Computed values

NbPt₅Al (No. 123) | r²SCAN | Nb 4d orbital occupancy per atom: 4.0 | occupied Nb 4d band centre relative to EF: -4.17 eV | Pt 5d orbital occupancy per atom: 9.0 | occupied Pt 5d band centre relative to EF: -4.13 eV | Al 3p orbital occupancy per atom: 2.3 | occupied Al 3p band centre relative to EF: -4.55 eV